crystal; space group; method; zero-frequency electronic refractive index; high-frequency dielectric constant; n(589 nm); long-wavelength Δn; optical anisotropy Δn (589 nm); direct-transition absorption onset at α = 1 × 10⁴ cm⁻¹ [eV]
Nb₂AsS₁₀; P2₁2₁2; r²SCAN+rVV10 shifted to the HSE06 gap; 2.49; 6.19; 2.79; 0.272; 0.471; 2.09